crystal	system	functional	remark	result
gaseous MnCp(NH2)	name: amido(cyclopentadienyl)manganese	G0W0@ωB97X-D3(BJ)//ωB97X-D3(BJ)	not checked against measurements	ionization energy of occupied level 7, counted from the highest, degenerate levels grouped 11.6 eV; ionization energy of occupied level 8, counted from the highest, degenerate levels grouped 11.7 eV; ionization energy of occupied level 9, counted from the highest, degenerate levels grouped 11.9 eV; ionization energy of occupied level 10, counted from the highest, degenerate levels grouped 12.1 eV; ionization energy of occupied level 11, counted from the highest, degenerate levels grouped 12.7 eV; ionization energy of occupied level 12, counted from the highest, degenerate levels grouped 13.1 eV
gaseous V(O)Me2	name: dimethyloxovanadium	G0W0@ωB97X-D3(BJ)//ωB97X-D3(BJ)	not checked against measurements	ionization energy of occupied level 7, counted from the highest, degenerate levels grouped 13.9 eV; ionization energy of occupied level 8, counted from the highest, degenerate levels grouped 14.1 eV; ionization energy of occupied level 9, counted from the highest, degenerate levels grouped 21.7 eV; ionization energy of occupied level 10, counted from the highest, degenerate levels grouped 27.6 eV
gaseous RuCl3	name: ruthenium trichloride	G0W0@ωB97X-D3(BJ)//ωB97X-D3(BJ)	not checked against measurements	ionization energy of occupied level 7, counted from the highest, degenerate levels grouped 12.0 eV; ionization energy of occupied level 8, counted from the highest, degenerate levels grouped 12.2 eV; ionization energy of occupied level 9, counted from the highest, degenerate levels grouped 12.6 eV; ionization energy of occupied level 10, counted from the highest, degenerate levels grouped 12.6 eV; ionization energy of occupied level 11, counted from the highest, degenerate levels grouped 13.0 eV; ionization energy of occupied level 12, counted from the highest, degenerate levels grouped 13.6 eV
gaseous SbF4	name: antimony tetrafluoride	G0W0@ωB97X-D3(BJ)//ωB97X-D3(BJ)	not checked against measurements	ionization energy of occupied level 7, counted from the highest, degenerate levels grouped 18.1 eV; ionization energy of occupied level 8, counted from the highest, degenerate levels grouped 20.7 eV; ionization energy of occupied level 9, counted from the highest, degenerate levels grouped 21.3 eV; ionization energy of occupied level 10, counted from the highest, degenerate levels grouped 36.4 eV; ionization energy of occupied level 11, counted from the highest, degenerate levels grouped 37.3 eV; ionization energy of occupied level 12, counted from the highest, degenerate levels grouped 37.9 eV
gaseous SiF2(NEt2)	name: (diethylamido)difluorosilicon	G0W0@ωB97X-D3(BJ)//ωB97X-D3(BJ)	not checked against measurements	ionization energy of occupied level 7, counted from the highest, degenerate levels grouped 13.5 eV; ionization energy of occupied level 8, counted from the highest, degenerate levels grouped 13.9 eV; ionization energy of occupied level 9, counted from the highest, degenerate levels grouped 14.8 eV; ionization energy of occupied level 10, counted from the highest, degenerate levels grouped 14.9 eV; ionization energy of occupied level 11, counted from the highest, degenerate levels grouped 14.9 eV; ionization energy of occupied level 12, counted from the highest, degenerate levels grouped 15.3 eV
gaseous Pt(acac)	name: (acetylacetonato)platinum	G0W0@ωB97X-D3(BJ)//ωB97X-D3(BJ)	not checked against measurements	ionization energy of occupied level 7, counted from the highest, degenerate levels grouped 9.1 eV; ionization energy of occupied level 8, counted from the highest, degenerate levels grouped 9.2 eV; ionization energy of occupied level 9, counted from the highest, degenerate levels grouped 9.3 eV; ionization energy of occupied level 10, counted from the highest, degenerate levels grouped 10.8 eV; ionization energy of occupied level 11, counted from the highest, degenerate levels grouped 11.3 eV; ionization energy of occupied level 12, counted from the highest, degenerate levels grouped 11.6 eV
gaseous TaF5(OMe2)	name: (dimethyl ether)pentafluorotantalum	G0W0@ωB97X-D3(BJ)//ωB97X-D3(BJ)	not checked against measurements	ionization energy of occupied level 7, counted from the highest, degenerate levels grouped 15.2 eV; ionization energy of occupied level 8, counted from the highest, degenerate levels grouped 15.4 eV; ionization energy of occupied level 9, counted from the highest, degenerate levels grouped 15.7 eV; ionization energy of occupied level 10, counted from the highest, degenerate levels grouped 16.5 eV; ionization energy of occupied level 11, counted from the highest, degenerate levels grouped 17.1 eV; ionization energy of occupied level 12, counted from the highest, degenerate levels grouped 18.0 eV
gaseous TaCl4(NSi2H6)	name: tetrachloro(disilylamido)tantalum	G0W0@ωB97X-D3(BJ)//ωB97X-D3(BJ)	not checked against measurements	ionization energy of occupied level 7, counted from the highest, degenerate levels grouped 13.1 eV; ionization energy of occupied level 8, counted from the highest, degenerate levels grouped 13.2 eV; ionization energy of occupied level 9, counted from the highest, degenerate levels grouped 13.4 eV; ionization energy of occupied level 10, counted from the highest, degenerate levels grouped 13.6 eV; ionization energy of occupied level 11, counted from the highest, degenerate levels grouped 14.0 eV; ionization energy of occupied level 12, counted from the highest, degenerate levels grouped 14.3 eV
gaseous Rh(OAc)2	name: bis(acetato)rhodium	G0W0@ωB97X-D3(BJ)//ωB97X-D3(BJ)	not checked against measurements	ionization energy of occupied level 7, counted from the highest, degenerate levels grouped 11.9 eV; ionization energy of occupied level 8, counted from the highest, degenerate levels grouped 12.2 eV; ionization energy of occupied level 9, counted from the highest, degenerate levels grouped 12.7 eV; ionization energy of occupied level 10, counted from the highest, degenerate levels grouped 13.0 eV; ionization energy of occupied level 11, counted from the highest, degenerate levels grouped 14.2 eV; ionization energy of occupied level 12, counted from the highest, degenerate levels grouped 14.7 eV
gaseous CuCl2	name: copper dichloride	G0W0@ωB97X-D3(BJ)//ωB97X-D3(BJ)	not checked against measurements	ionization energy of occupied level 7, counted from the highest, degenerate levels grouped 12.5 eV; ionization energy of occupied level 8, counted from the highest, degenerate levels grouped 12.6 eV; ionization energy of occupied level 9, counted from the highest, degenerate levels grouped 13.1 eV; ionization energy of occupied level 10, counted from the highest, degenerate levels grouped 13.9 eV; ionization energy of occupied level 11, counted from the highest, degenerate levels grouped 14.4 eV; ionization energy of occupied level 12, counted from the highest, degenerate levels grouped 14.5 eV
gaseous PHBr2	name: dibromophosphine	G0W0@ωB97X-D3(BJ)//ωB97X-D3(BJ)	-	ionization energy of occupied level 7, counted from the highest, degenerate levels grouped 19.9 eV
gaseous Ta(NtBu)(NEt2)	name: (tert-butylimido)(diethylamido)tantalum	G0W0@ωB97X-D3(BJ)//ωB97X-D3(BJ)	not checked against measurements	ionization energy of occupied level 7, counted from the highest, degenerate levels grouped 12.8 eV; ionization energy of occupied level 8, counted from the highest, degenerate levels grouped 13.0 eV; ionization energy of occupied level 9, counted from the highest, degenerate levels grouped 13.6 eV; ionization energy of occupied level 10, counted from the highest, degenerate levels grouped 13.8 eV; ionization energy of occupied level 11, counted from the highest, degenerate levels grouped 14.6 eV; ionization energy of occupied level 12, counted from the highest, degenerate levels grouped 14.8 eV